Computed values

CaCoB₄ (space group No. 65)
functional: PBEsol
smallest principal value of the phonon-limited resistivity tensor at 300 K: 15.05 μΩ·cm
electrical resistivity anisotropy ratio (max/min): 2.40
phonon contribution to the electrical resistivity at 77 K (Ziman formula): 0.78 μΩ·cm
phonon-limited TCR at 300 K: 0.559 % per K
Drude scattering time τ at 300 K: 36.3 fs
PBEsol plasma energy: 2.43 eV

Sc₂HfN (space group No. 194)
functional: PBEsol
smallest principal value of the phonon-limited resistivity tensor at 300 K: 101.73 μΩ·cm
electrical resistivity anisotropy ratio (max/min): 1.56
phonon contribution to the electrical resistivity at 77 K (Ziman formula): 19.54 μΩ·cm
phonon-limited TCR at 300 K: 0.37 % per K
Drude scattering time τ at 300 K: 6.8 fs
PBEsol plasma energy: 2.50 eV

MgRuGe (space group No. 129)
functional: PBEsol
smallest principal value of the phonon-limited resistivity tensor at 300 K: 16.38 μΩ·cm
electrical resistivity anisotropy ratio (max/min): 6.26
phonon contribution to the electrical resistivity at 77 K (Ziman formula): 3.46 μΩ·cm
phonon-limited TCR at 300 K: 0.36 % per K
Drude scattering time τ at 300 K: 24.1 fs
PBEsol plasma energy: 2.98 eV

SrIn₂ (space group No. 194)
functional: PBEsol
smallest principal value of the phonon-limited resistivity tensor at 300 K: 25.34 μΩ·cm
electrical resistivity anisotropy ratio (max/min): 2.54
phonon contribution to the electrical resistivity at 77 K (Ziman formula): 6.46 μΩ·cm
phonon-limited TCR at 300 K: 0.345 % per K
Drude scattering time τ at 300 K: 32.6 fs
PBEsol plasma energy: 2.17 eV

beta1-NiZn (space group No. 123)
functional: PBEsol
smallest principal value of the phonon-limited resistivity tensor at 300 K: 2.43 μΩ·cm
electrical resistivity anisotropy ratio (max/min): 2.00
phonon contribution to the electrical resistivity at 77 K (Ziman formula): 0.56 μΩ·cm
phonon-limited TCR at 300 K: 0.36 % per K
Drude scattering time τ at 300 K: 32.7 fs
PBEsol plasma energy: 6.41 eV

Li₃PdPt₂ (space group No. 164)
functional: r2SCAN
smallest principal value of the phonon-limited resistivity tensor at 300 K: 3.21 μΩ·cm
electrical resistivity anisotropy ratio (max/min): 4.08
phonon-limited resistivity at 77 K from the Ziman formula (r2SCAN): 0.71 μΩ·cm
temperature coefficient of the phonon-limited resistivity at 300 K in r2SCAN: 0.363 % per K
Drude relaxation time at 300 K (r2SCAN): 26.3 fs
r2SCAN plasma frequency: 6.58 eV

RaPdAs (space group No. 194)
functional: r2SCAN
smallest principal value of the phonon-limited resistivity tensor at 300 K: 24.23 μΩ·cm
electrical resistivity anisotropy ratio (max/min): 14.78
phonon-limited resistivity at 77 K from the Ziman formula (r2SCAN): 7.10 μΩ·cm
temperature coefficient of the phonon-limited resistivity at 300 K in r2SCAN: 0.35 % per K
Drude relaxation time at 300 K (r2SCAN): 8.0 fs
r2SCAN plasma frequency: 4.16 eV

Sr2Ga2I (space group P63/mmc)
functional: PBEsol
smallest principal value of the phonon-limited resistivity tensor at 300 K: 69.53 μΩ·cm
electrical resistivity anisotropy ratio (max/min): 5.22
phonon contribution to the electrical resistivity at 77 K (Ziman formula): 19.80 μΩ·cm
phonon-limited TCR at 300 K: 0.34 % per K
Drude scattering time τ at 300 K: 12.2 fs
PBEsol plasma energy: 2.05 eV

Pd₅InAl (space group No. 123)
functional: PBEsol
smallest principal value of the phonon-limited resistivity tensor at 300 K: 7.41 μΩ·cm
electrical resistivity anisotropy ratio (max/min): 1.05
phonon contribution to the electrical resistivity at 77 K (Ziman formula): 1.45 μΩ·cm
phonon-limited TCR at 300 K: 0.35 % per K
Drude scattering time τ at 300 K: 20.3 fs
PBEsol plasma energy: 5.65 eV

YRhH₃ (space group No. 221)
functional: PBEsol
smallest principal value of the phonon-limited resistivity tensor at 300 K: 16.19 μΩ·cm
electrical resistivity anisotropy ratio (max/min): 1.00
phonon contribution to the electrical resistivity at 77 K (Ziman formula): 2.44 μΩ·cm
phonon-limited TCR at 300 K: 0.43 % per K
Drude scattering time τ at 300 K: 9.1 fs
PBEsol plasma energy: 5.77 eV

MnCoAl2 (space group P4/mmm)
functional: PBEsol
smallest principal value of the phonon-limited resistivity tensor at 300 K: 9.05 μΩ·cm
average phonon-limited current spin polarization: 42 %
absolute value of the average spin polarisation of the phonon-limited current: 42 %
phonon-limited current spin polarization P, maximized over direction: 47 %

cubic Laves phase NaAu₂
functional: PBEsol
smallest principal value of the phonon-limited resistivity tensor at 300 K: 8.63 μΩ·cm
electrical resistivity anisotropy ratio (max/min): 1.00
phonon contribution to the electrical resistivity at 77 K (Ziman formula): 1.89 μΩ·cm
phonon-limited TCR at 300 K: 0.342 % per K
Drude scattering time τ at 300 K: 17.7 fs
PBEsol plasma energy: 5.66 eV

SrPtP (space group No. 194)
functional: PBEsol
smallest principal value of the phonon-limited resistivity tensor at 300 K: 23.98 μΩ·cm
electrical resistivity anisotropy ratio (max/min): 17.15
phonon contribution to the electrical resistivity at 77 K (Ziman formula): 6.40 μΩ·cm
phonon-limited TCR at 300 K: 0.36 % per K
Drude scattering time τ at 300 K: 5.6 fs
PBEsol plasma energy: 4.99 eV

IrSn (space group No. 189)
functional: r2SCAN
smallest principal value of the phonon-limited resistivity tensor at 300 K: 2.01 μΩ·cm
electrical resistivity anisotropy ratio (max/min): 23.70
phonon-limited resistivity at 77 K from the Ziman formula (r2SCAN): 1.06 μΩ·cm
temperature coefficient of the phonon-limited resistivity at 300 K in r2SCAN: 0.35 % per K
Drude relaxation time at 300 K (r2SCAN): 28.2 fs
r2SCAN plasma frequency: 5.59 eV

LiPtH (space group No. 187)
functional: r2SCAN
smallest principal value of the phonon-limited resistivity tensor at 300 K: 3.52 μΩ·cm
electrical resistivity anisotropy ratio (max/min): 25.42
phonon-limited resistivity at 77 K from the Ziman formula (r2SCAN): 0.95 μΩ·cm
temperature coefficient of the phonon-limited resistivity at 300 K in r2SCAN: 0.357 % per K
Drude relaxation time at 300 K (r2SCAN): 25.8 fs
r2SCAN plasma frequency: 6.06 eV

CsLa₂Te₃ (space group No. 160)
functional: PBEsol
smallest principal value of the phonon-limited resistivity tensor at 300 K: 54.73 μΩ·cm
electrical resistivity anisotropy ratio (max/min): 68.86
phonon contribution to the electrical resistivity at 77 K (Ziman formula): 17.37 μΩ·cm
phonon-limited TCR at 300 K: 0.34 % per K
Drude scattering time τ at 300 K: 11.5 fs
PBEsol plasma energy: 2.29 eV